With r²SCAN, we obtain for the Ca2AuSi3(111) surface [Fmmm, no. 69] a work function Φ of 3.52 eV.
Calculations on the Lu7Bi8RuO32(10-1) surface [P1, no. 1] with r²SCAN yield a work function Φ of 4.70 eV.